V5Fe10Ga4Ge (I4/m), (112) surface
functional: r2SCAN meta-GGA
work function: 4.08 eV

AlB2-type MnB2, (11-22)-oriented surface
functional: r2SCAN meta-GGA
work function: 4.82 eV
measured: MnB2 (P6/mmm): work function = 4.14 eV (thermionic emission)

MnFe2 (Cmcm, #63), (011)-oriented surface
functional: r2SCAN meta-GGA
work function: 4.33 eV

Ba2Sb (I4/mmm), (100) surface
functional: r2SCAN+rVV10
work function: 2.56 eV